Relaxed structures from a DFT study of the Ga vacancy at the Ga core of the 30° Shockley partial in GaP (F-43m)

They can include metastable forms and reference structures, such as a clean host or a free molecule. Learned potentials proposed many of the starting structures, and made any amorphous part.

The defect in the dipole's cell (Ga287P288, charge -3), relaxed in r2SCAN:
575
Lattice="20.6184 -18.908 0.9328 19.5518 18.908 -0.8187 0 0 15.4207" pbc="T T T"
P 12.013 9.04 -0.337
Ga 27.641 9.815 -0.253
P 16.536 5.895 -0.17
Ga 25.472 6.663 -0.157
P 18.743 9.035 -0.152
P 25.422 9.024 -0.19
Ga 14.257 9.821 -0.221
P 14.278 12.19 -0.2
P 21.088 2.747 -0.053
Ga 16.598 3.535 -0.105
Ga 23.311 3.531 -0.056
P 23.241 5.889 -0.128
Ga 18.77 6.673 -0.135
Ga 20.976 9.815 -0.143
P 20.972 12.176 -0.114
Ga 16.522 12.971 -0.126
Ga 23.2 12.962 -0.137
P 23.215 15.321 -0.064
Ga 14.626 0.386 0.043
P 16.573 15.334 -0.044
Ga 18.817 16.133 -0.017
P 12.471 -0.45 0.119
Ga 21.21 0.39 0.062
Ga 25.838 -2.737 0.248
Ga 12.493 -2.818 0.261
P 28.167 -6.671 0.398
Ga 10.324 -6.065 0.436
P 10.347 -3.753 0.442
P 30.42 -3.451 0.398
Ga 30.404 -5.841 0.489
P 8.076 -6.747 0.578
Ga 5.877 -2.785 0.71
Ga 32.692 -2.742 0.789
P 5.92 -0.417 0.909
Ga 3.766 0.408 0.952
P 32.941 -0.388 1.115
P 39.586 -0.405 1.062
Ga 37.394 0.409 1.116
P 4.058 2.764 1.171
Ga 6.342 3.509 1.268
P 6.387 5.885 1.343
Ga 33.118 3.604 1.368
Ga 30.975 0.778 1.456
P 33.194 5.957 1.477
Ga 8.64 6.649 1.513
P 10.989 2.683 1.636
P 28.757 9.035 1.642
Ga 10.89 9.853 1.566
P 9.222 -0.618 1.654
P 30.919 2.998 1.726
Ga 13.214 3.517 1.739
P 13.163 5.886 1.664
P 26.592 5.89 1.749
Ga 15.4 6.673 1.743
Ga 28.835 6.667 1.734
P 15.385 9.039 1.719
Ga 24.318 9.812 1.747
P 17.736 2.75 1.844
P 19.894 5.892 1.8
Ga 22.125 6.67 1.797
P 22.089 9.031 1.779
Ga 17.623 9.819 1.773
P 17.633 12.182 1.802
P 24.305 12.17 1.771
Ga 19.868 12.968 1.823
P 24.443 2.758 1.868
Ga 19.958 3.533 1.859
Ga 26.692 3.52 1.911
P 19.904 15.329 1.898
Ga 22.134 16.131 1.886
P 15.701 -0.404 1.999
P 22.349 -0.397 1.997
P 29.011 -0.339 1.988
Ga 11.322 0.348 1.99
Ga 17.892 0.393 1.98
Ga 24.564 0.408 1.985
P 17.994 -16.133 2.113
Ga 20.223 -15.342 2.09
P 20.242 -3.54 2.112
Ga 15.791 -2.765 2.117
Ga 22.465 -2.753 2.122
P 20.291 -12.979 2.164
Ga 15.843 -12.183 2.212
Ga 22.525 -12.197 2.184
P 15.868 -9.825 2.239
P 22.551 -9.831 2.208
Ga 18.083 -9.043 2.2
P 18.07 -6.683 2.185
P 24.786 -6.684 2.231
Ga 13.622 -5.934 2.243
Ga 20.291 -5.899 2.175
P 13.597 -3.577 2.191
P 26.996 -3.517 2.215
Ga 24.789 -9.052 2.261
Ga 27.023 -5.885 2.3
Ga 9.216 -2.909 2.321
Ga 29.233 -2.686 2.263
P 29.276 -9.871 2.401
Ga 11.426 -9.111 2.359
P 11.431 -6.773 2.356
P 31.525 -6.671 2.452
Ga 6.974 -5.951 2.524
P 6.981 -3.602 2.586
Ga 33.775 -5.911 2.65
P 33.815 -3.542 2.728
Ga 36.077 -2.765 2.819
Ga 7.234 0.319 2.794
P 2.671 -0.408 2.853
Ga 0.494 0.405 2.905
P 36.241 -0.397 3.017
Ga 34.06 0.472 3.085
P 7.515 2.675 3.181
P 34.205 2.816 3.301
Ga 31.983 6.692 3.419
Ga 9.794 3.425 3.507
P 29.897 5.712 3.545
P 9.777 5.827 3.465
P 12.014 9.042 3.518
Ga 12.012 6.657 3.567
Ga 14.256 9.828 3.635
Ga 27.653 9.826 3.577
P 14.37 2.742 3.703
P 16.537 5.894 3.686
P 23.242 5.89 3.721
Ga 18.77 6.673 3.719
Ga 25.475 6.669 3.671
P 18.746 9.035 3.702
P 25.429 9.033 3.659
Ga 20.979 9.817 3.71
P 14.273 12.2 3.656
P 20.98 12.179 3.737
Ga 16.518 12.976 3.729
Ga 23.209 12.97 3.712
P 21.081 2.748 3.798
P 27.946 2.884 3.764
Ga 16.595 3.532 3.751
Ga 23.302 3.528 3.778
P 16.562 15.34 3.809
P 23.241 15.328 3.778
Ga 18.807 16.134 3.839
P 19.006 -0.397 3.921
P 25.682 -0.391 3.931
Ga 14.547 0.383 3.892
Ga 21.212 0.391 3.906
Ga 27.836 0.581 3.87
P 21.322 -16.137 4.009
Ga 23.571 -15.348 4.036
Ga 19.112 -2.755 4.029
P 12.363 -0.424 3.962
Ga 16.876 -15.336 4.055
P 16.951 -12.975 4.127
P 23.638 -12.984 4.112
Ga 19.173 -12.194 4.1
P 19.197 -9.83 4.127
Ga 21.424 -9.048 4.132
P 21.414 -6.686 4.112
Ga 16.947 -5.903 4.113
Ga 23.645 -5.902 4.142
P 16.903 -3.545 4.055
P 23.601 -3.542 4.071
Ga 12.459 -2.786 4.1
Ga 25.832 -2.737 4.109
Ga 25.89 -12.224 4.195
P 25.915 -9.848 4.202
Ga 14.742 -9.054 4.178
P 14.738 -6.696 4.169
P 12.545 -9.859 4.263
Ga 28.157 -9.057 4.304
P 28.164 -6.675 4.255
Ga 10.304 -5.967 4.27
Ga 30.402 -5.849 4.348
P 10.285 -3.63 4.262
P 30.416 -3.46 4.266
P 8.08 -6.73 4.425
Ga 5.912 -2.761 4.552
Ga 32.683 -2.729 4.653
P 6.025 -0.405 4.71
Ga 3.846 0.387 4.758
P 39.541 -0.403 4.925
P 32.899 -0.371 4.977
Ga 37.343 0.41 4.976
P 4.078 2.752 5.013
Ga 6.369 3.472 5.111
P 6.399 5.862 5.187
P 30.834 2.976 5.304
Ga 33.068 3.613 5.266
P 33.182 5.962 5.313
Ga 8.646 6.642 5.36
Ga 28.824 6.679 5.374
Ga 10.891 9.852 5.421
P 9.076 -0.557 5.5
Ga 30.958 0.772 5.545
P 10.983 2.679 5.5
P 13.163 5.885 5.52
P 28.751 9.047 5.486
Ga 13.2 3.513 5.597
Ga 26.629 3.517 5.556
P 26.585 5.895 5.586
Ga 15.399 6.673 5.597
Ga 22.124 6.669 5.644
P 15.387 9.04 5.571
P 22.09 9.031 5.633
Ga 17.626 9.82 5.624
Ga 24.318 9.815 5.592
P 24.305 12.172 5.623
P 17.731 2.75 5.7
P 24.401 2.755 5.718
Ga 19.954 3.531 5.714
P 19.894 5.891 5.655
P 17.638 12.184 5.651
Ga 19.875 12.971 5.672
P 19.919 15.332 5.743
Ga 22.154 16.135 5.727
P 15.664 -0.398 5.843
P 28.974 -0.368 5.83
Ga 17.867 0.391 5.828
Ga 24.519 0.404 5.821
Ga 20.213 -15.344 5.944
P 22.315 -0.404 5.852
Ga 11.162 0.317 5.865
P 17.98 -16.135 5.964
P 20.287 -12.981 6.019
Ga 22.521 -12.198 6.039
P 18.064 -6.685 6.044
Ga 20.284 -5.903 6.032
P 13.567 -3.554 6.039
P 20.232 -3.544 5.972
Ga 15.766 -2.757 5.969
Ga 22.453 -2.758 5.976
Ga 15.837 -12.184 6.069
P 15.863 -9.825 6.098
P 22.548 -9.833 6.062
Ga 24.787 -9.056 6.114
Ga 18.078 -9.045 6.059
P 24.782 -6.689 6.085
Ga 13.606 -5.911 6.093
P 26.988 -3.526 6.073
Ga 29.226 -2.704 6.135
Ga 11.412 -9.075 6.185
P 11.406 -6.726 6.194
Ga 27.018 -5.892 6.158
Ga 9.174 -2.763 6.192
P 29.279 -9.876 6.254
P 31.525 -6.672 6.31
Ga 6.972 -5.936 6.371
P 6.978 -3.596 6.441
Ga 33.773 -5.9 6.509
P 33.808 -3.529 6.593
Ga 36.075 -2.761 6.678
P 2.716 -0.403 6.672
Ga 7.303 0.312 6.716
Ga 0.529 0.402 6.731
P 36.219 -0.394 6.891
Ga 34.015 0.448 6.983
P 7.506 2.689 7.058
P 34.207 2.801 7.151
Ga 29.886 3.604 7.348
P 9.778 5.835 7.322
Ga 32.072 6.724 7.261
Ga 9.78 3.436 7.354
P 29.857 5.963 7.373
Ga 12.012 6.661 7.421
P 12.017 9.044 7.373
Ga 27.641 9.84 7.413
P 16.535 5.895 7.541
Ga 25.468 6.673 7.501
P 25.424 9.036 7.512
Ga 14.26 9.827 7.486
P 14.282 12.197 7.504
P 14.363 2.743 7.559
P 27.691 2.787 7.556
Ga 16.587 3.532 7.607
Ga 23.291 3.533 7.632
P 23.238 5.892 7.576
Ga 18.769 6.673 7.574
P 18.746 9.036 7.556
Ga 20.979 9.818 7.562
P 20.98 12.181 7.591
Ga 16.527 12.974 7.579
Ga 23.209 12.973 7.563
P 23.24 15.331 7.634
Ga 14.519 0.382 7.749
Ga 27.81 0.447 7.705
P 21.071 2.746 7.659
P 16.582 15.336 7.654
Ga 18.829 16.134 7.687
P 12.335 -0.41 7.817
P 18.974 -0.398 7.78
P 25.626 -0.398 7.766
Ga 21.188 0.389 7.765
P 21.332 -16.139 7.852
Ga 23.582 -15.353 7.874
Ga 16.879 -15.342 7.909
P 16.881 -3.54 7.91
P 23.591 -3.549 7.923
Ga 19.095 -2.756 7.884
P 16.953 -12.98 7.979
P 23.644 -12.988 7.96
Ga 19.175 -12.197 7.954
Ga 25.896 -12.228 8.033
P 19.199 -9.834 7.98
Ga 21.425 -9.052 7.986
Ga 14.737 -9.043 8.03
P 14.719 -6.684 8.023
P 21.413 -6.69 7.966
Ga 16.934 -5.899 7.968
Ga 23.642 -5.908 7.995
Ga 12.432 -2.765 7.961
Ga 25.817 -2.746 7.96
P 25.917 -9.851 8.05
P 12.523 -9.824 8.114
P 28.165 -6.679 8.11
Ga 10.291 -5.932 8.123
P 10.257 -3.599 8.114
P 30.422 -3.461 8.127
Ga 28.158 -9.061 8.156
Ga 30.403 -5.847 8.205
P 8.074 -6.721 8.276
Ga 5.912 -2.762 8.404
Ga 32.688 -2.694 8.526
P 6.017 -0.401 8.58
Ga 3.843 0.393 8.609
P 39.603 -0.405 8.766
Ga 37.404 0.404 8.807
P 32.841 -0.344 8.891
P 4.074 2.759 8.865
Ga 6.353 3.509 8.952
P 6.392 5.887 9.043
Ga 33.145 3.608 9.124
P 33.193 5.956 9.172
Ga 8.645 6.648 9.214
P 30.931 2.904 9.31
Ga 28.766 6.74 9.309
P 28.742 9.088 9.338
Ga 10.894 9.853 9.276
P 10.975 2.689 9.353
P 13.162 5.887 9.376
P 26.563 5.911 9.444
P 15.388 9.04 9.426
Ga 24.314 9.815 9.448
P 9.076 -0.541 9.508
Ga 13.194 3.516 9.45
Ga 26.621 3.549 9.502
P 19.89 5.889 9.511
Ga 15.398 6.673 9.452
Ga 22.12 6.67 9.501
P 22.087 9.031 9.489
Ga 17.626 9.821 9.48
P 17.64 12.185 9.508
P 24.3 12.171 9.479
Ga 19.877 12.972 9.528
P 28.874 -0.388 9.638
P 17.721 2.747 9.559
P 24.407 2.754 9.572
Ga 19.946 3.528 9.574
P 19.925 15.335 9.603
Ga 22.163 16.135 9.586
P 15.622 -0.395 9.718
P 22.318 -0.403 9.704
Ga 11.162 0.335 9.735
Ga 17.839 0.389 9.695
Ga 24.522 0.398 9.684
P 18 -16.139 9.81
Ga 20.229 -15.348 9.792
P 20.232 -3.545 9.82
Ga 15.75 -2.753 9.83
Ga 22.453 -2.759 9.83
P 20.294 -12.985 9.871
Ga 15.854 -12.182 9.92
Ga 22.528 -12.203 9.89
P 15.864 -9.825 9.944
P 22.55 -9.838 9.916
Ga 18.082 -9.045 9.909
P 18.065 -6.686 9.892
P 24.777 -6.696 9.938
Ga 20.286 -5.903 9.884
P 13.544 -3.542 9.902
P 26.969 -3.539 9.924
Ga 30.925 0.653 9.943
Ga 24.786 -9.061 9.965
Ga 13.596 -5.899 9.954
Ga 27.011 -5.901 10.01
Ga 29.196 -2.704 9.971
P 29.281 -9.872 10.11
Ga 11.409 -9.039 10.054
P 11.382 -6.681 10.066
Ga 9.16 -2.762 10.062
P 31.532 -6.672 10.164
Ga 6.967 -5.946 10.225
P 6.974 -3.606 10.295
Ga 33.783 -5.91 10.357
P 33.835 -3.546 10.431
Ga 36.102 -2.774 10.525
Ga 7.249 0.367 10.541
P 2.755 -0.402 10.55
Ga 0.554 0.399 10.603
P 36.32 -0.415 10.719
Ga 34.133 0.38 10.789
P 7.477 2.722 10.905
P 34.245 2.761 11.003
Ga 32.092 6.733 11.118
Ga 9.761 3.436 11.197
P 9.772 5.834 11.181
P 29.855 6.033 11.25
P 12.016 9.04 11.23
Ga 29.892 3.712 11.26
Ga 12.009 6.656 11.277
Ga 14.259 9.823 11.342
Ga 27.641 9.838 11.291
P 14.35 2.736 11.417
P 27.731 2.772 11.434
P 16.531 5.89 11.397
P 23.237 5.893 11.433
Ga 18.766 6.671 11.431
Ga 25.46 6.682 11.382
P 18.743 9.034 11.412
P 25.422 9.04 11.371
Ga 20.977 9.818 11.42
P 14.281 12.193 11.362
P 20.98 12.181 11.449
Ga 16.525 12.97 11.438
Ga 23.211 12.97 11.424
P 21.08 2.747 11.512
Ga 16.582 3.525 11.467
Ga 23.299 3.533 11.496
P 16.58 15.332 11.518
P 23.246 15.333 11.499
Ga 18.824 16.131 11.544
P 18.999 -0.399 11.62
P 25.617 -0.399 11.643
Ga 14.474 0.378 11.643
Ga 21.208 0.39 11.62
Ga 27.81 0.397 11.584
P 21.339 -16.14 11.71
Ga 23.585 -15.353 11.728
Ga 19.106 -2.757 11.735
P 12.252 -0.415 11.738
Ga 16.9 -15.344 11.756
P 16.962 -12.981 11.83
P 23.645 -12.986 11.819
Ga 19.184 -12.197 11.806
P 19.201 -9.834 11.833
Ga 21.427 -9.051 11.839
P 21.413 -6.69 11.82
Ga 16.945 -5.902 11.817
P 16.894 -3.544 11.753
P 23.591 -3.549 11.779
Ga 12.426 -2.766 11.84
Ga 25.817 -2.749 11.818
Ga 25.892 -12.212 11.889
P 25.917 -9.84 11.907
Ga 14.752 -9.044 11.881
P 14.731 -6.69 11.865
Ga 23.643 -5.909 11.85
P 12.538 -9.828 11.953
Ga 28.161 -9.053 12.011
P 28.171 -6.671 11.962
Ga 10.269 -5.896 12.017
P 10.219 -3.529 12.031
P 30.436 -3.444 11.962
P 8.066 -6.72 12.14
Ga 30.409 -5.834 12.052
Ga 5.928 -2.79 12.264
Ga 32.728 -2.73 12.361
P 6.1 -0.422 12.449
Ga 31.009 0.652 12.437
Ga 3.893 0.394 12.496
P 39.595 -0.407 12.624
P 33.058 -0.407 12.735
Ga 37.402 0.405 12.676
P 4.077 2.762 12.728
Ga 6.341 3.535 12.81
P 6.388 5.903 12.9
Ga 33.185 3.617 12.956
P 33.208 5.962 13.023
P 30.989 2.889 13.137
Ga 8.643 6.655 13.07
Ga 10.892 9.856 13.13
P 10.936 2.664 13.22
P 13.149 5.869 13.234
Ga 28.769 6.734 13.223
P 28.746 9.078 13.209
Ga 13.184 3.493 13.31
P 26.565 5.907 13.308
Ga 15.391 6.663 13.309
P 15.382 9.032 13.283
P 22.085 9.028 13.346
Ga 17.622 9.815 13.337
Ga 24.313 9.807 13.314
P 24.294 12.163 13.342
P 17.735 2.748 13.409
P 24.415 2.753 13.433
Ga 19.958 3.531 13.429
Ga 26.63 3.547 13.369
P 19.894 5.89 13.366
Ga 22.124 6.668 13.364
P 17.636 12.18 13.366
Ga 19.872 12.969 13.385
Ga 22.149 16.134 13.444
P 15.689 -0.406 13.538
P 29.082 -0.325 13.49
Ga 17.885 0.391 13.531
P 19.915 15.331 13.46
Ga 20.234 -15.344 13.647
P 22.326 -0.401 13.57
Ga 24.532 0.399 13.562
P 18.008 -16.137 13.666
P 20.296 -12.981 13.727
Ga 22.529 -12.196 13.745
P 18.069 -6.684 13.747
Ga 20.29 -5.901 13.74
P 13.581 -3.571 13.738
P 20.237 -3.542 13.676
Ga 15.779 -2.765 13.676
Ga 22.459 -2.757 13.688
Ga 11.169 0.34 13.731
Ga 15.866 -12.178 13.773
P 15.87 -9.822 13.8
P 22.553 -9.831 13.772
Ga 24.79 -9.051 13.823
Ga 18.087 -9.043 13.764
P 24.787 -6.684 13.794
Ga 13.617 -5.926 13.802
P 26.998 -3.516 13.775
Ga 29.232 -2.665 13.809
Ga 11.424 -9.084 13.899
P 11.413 -6.741 13.886
Ga 27.024 -5.883 13.862
P 29.279 -9.867 13.966
P 31.529 -6.668 14.017
Ga 6.963 -5.971 14.097
Ga 9.167 -2.892 14.073
Ga 33.782 -5.917 14.217
P 6.951 -3.625 14.179
P 33.832 -3.554 14.296
Ga 36.094 -2.769 14.387
P 2.727 -0.401 14.394
Ga 0.533 0.403 14.45
Ga 7.067 0.385 14.466
P 36.3 -0.408 14.596
Ga 34.123 0.441 14.66
P 9.159 -0.606 14.789
P 7.456 2.725 14.757
P 34.259 2.793 14.858
P 9.765 5.837 15.037
Ga 32.092 6.712 14.985
Ga 9.757 3.443 15.073
Ga 29.934 3.597 15.142
P 29.877 5.955 15.119
Ga 12.007 6.656 15.133
P 14.375 2.737 15.267
P 27.731 2.796 15.308
Ga 27.908 0.458 15.4
P 19.001 -0.398 15.482
P 25.7 -0.385 15.488
P 21.33 -16.137 15.571
Ga 16.914 -15.335 15.612
Ga 23.577 -15.349 15.592
P 16.902 -3.547 15.612
P 23.607 -3.538 15.635
Ga 19.113 -2.756 15.592
P 16.963 -12.974 15.691
P 23.641 -12.984 15.675
Ga 19.183 -12.192 15.663
P 19.203 -9.828 15.69
Ga 14.748 -9.055 15.74
Ga 21.43 -9.045 15.696
P 14.736 -6.699 15.725
P 21.42 -6.683 15.676
Ga 16.948 -5.906 15.675
Ga 23.651 -5.9 15.706
Ga 25.89 -12.216 15.756
P 12.537 -9.844 15.815
P 25.916 -9.842 15.767
Ga 28.158 -9.053 15.868
